DFT results

[DD-RSH-CAM] TaInO4 (Cmmm), ε_biax = +3% in the (001) plane: computed bandgap energy = 4.9 eV
[r2SCAN] IrBaSiO6 (P312) (remark: without LO-TO splitting): ω_max(Γ) = 750 cm^-1
[HSE06] InAg2Zr (P2/m): wavenumber of the lowest-lying optical phonon at the Brillouin zone centre (negative if imaginary) = 31.67 cm^-1
[PBEsol] PdNiCaSi2 (I-4m2): density of states within about 0.2 eV of the Fermi energy = 0.567 states/eV per atom, shear modulus (VRH average) = 51.94 GPa, VRH Young's modulus = 135.7 GPa, C11 = 183.2 GPa, C12 = 63.13 GPa, C13 = 93.34 GPa
[LDA] La3NOSeS (Cm) (remark: doubtful: it includes the strain energy of another functional's geometry): ΔE_mix vs. C2/m La3NOS2 and C2/m La3NOSe2 = 5.001 meV/atom
[HSE06] Zn2MgP2 (P-3m1): conduction-band effective mass = 0.22 m_0
[PBEsol] rock-salt InSe (Fm-3m), +3% strain along the [001] axis, no transverse cell relaxation: density of states within about 0.2 eV of the Fermi energy = 0.460 states/eV per atom, mean Fermi speed = 8.873 10⁵ m/s, strain-induced change in total energy = 4.854 meV/atom, axial stress under uniaxial loading (tensile positive) = 1.843 GPa
[PET-OMat-S (machine-learned potential)] Bi2HgAgAs2 (Pm): shear modulus (VRH average) = 7.42 GPa, VRH Young's modulus = 20.79 GPa, Voigt-Reuss-Hill Poisson ratio ν_VRH = 0.402, vL (polycrystal) = 2.244 km/s, shear sound speed (polycrystalline) = 0.909 km/s, θD^el = 102.1 K
[SevenNet-0+D3(BJ) (machine-learned potential)] Cd4CsP2As (P4/mmm), at the lattice parameters of CsMg4P2As: wavenumber of the lowest-lying optical phonon at the Brillouin zone centre (negative if imaginary) = 41.10 cm^-1
[r2SCAN] BiLi3S4 (I-42m): conduction-band effective mass = 0.77 m_0
[HSE06] FeMn5 (P-62m): wavenumber of the lowest-lying optical phonon at the Brillouin zone centre (negative if imaginary) = -773.2 cm^-1
[rVV10] InClBr2 (P1): ΔHf = -1.2 eV atom⁻¹